Simulation summary

When LaYV2O8 (I-4m2, no. 119) is calculated with LC-ωPBE, the computed VBM–CBM gap is 9.90 eV.
We ran DFT-HSE06 on Al4PAs2Sb (P-42m, no. 111) (cell parameters taken from Ga4PAs2Sb) and found that its computed VBM–CBM gap is 1.25 eV.
We ran DFT-HSE06 on KNbO3 (Amm2) (+1.12% shear strain between [001] and [100]) and found that its computed VBM–CBM gap is 3.50 eV.
In the lab, unstrained HfSiO4 (amorphous) shows a band gap of 6.0 eV. When HfSiO4 (I4_1/amd, no. 141) (+1% biaxial strain parallel to (110)) is calculated with DFT-HSE06, the computed VBM–CBM gap is 7.15 eV.
We ran mTASK on MgSnSb2 (I-42d) and found that its computed VBM–CBM gap is 1.37 eV.
When Mo2Cu3Ag3 (Amm2) (on the lattice of Mo2Ru3Ag3) is calculated with DFT-r2SCAN, the computed VBM–CBM gap is 0.00 eV.
When Ta2SbAsO10 (P-4) is calculated with DFT-HSE06, the computed VBM–CBM gap is 4.32 eV.
When In6AlP7 (R3m, no. 160) is calculated with B3LYP+SOC, the computed VBM–CBM gap is 1.79 eV.